Computed values

| compound | space group | theory | remark | result |
|---|---|---|---|---|
| F4V | C2/m | r2SCAN+U+rVV10 | - | mean spins with what they induce (V) 1 μB |
| Cl6CuSr2 | P21/c | r2SCAN+U+rVV10 | - | mean spins with what they induce (Cu) 1 μB |
| IrNbTi2 | P42/mmc | r2SCAN | - | mean spins with what they induce (Ti) 0.42 μB |
| GaRuSbO6 | P42nm | r2SCAN | - | mean spins with what they induce (Ru) 2 μB |
| LiBa3PtO6 | R-3c | r2SCAN | - | mean spins with what they induce (Pt) 0.99 μB |
| CrF6MoTl | C2/c | r2SCAN+U | - | mean spins with what they induce (Cr) 4 μB; mean spins with what they induce (Mo) 3 μB |
| Al5FeZr | P4/mmm | r2SCAN | With all its spins parallel, the crystal lies 43 meV per spin above this order in r2SCAN, which is far less than in the model. So its spins don't follow the model, and none of these values can be relied on | mean spins with what they induce (Fe) 0.96 μB |
| CrGaO6W | P42nm | r2SCAN+U | - | mean spins with what they induce (Cr) 3 μB |
| FeRhSc2 | P4/mmm | r2SCAN | - | mean spins with what they induce (Fe) 1.51 μB |
| EuSnS2 | P21/c | r2SCAN+U | - | mean spins with what they induce (Eu) 6.98 μB |
| YCo4Si2 | P42/mnm | r2SCAN | - | mean spins with what they induce (Co) 1.39 μB |
| LiNi2P3O10 | P21/m | r2SCAN+U | - | mean spins with what they induce (Ni) 2 μB |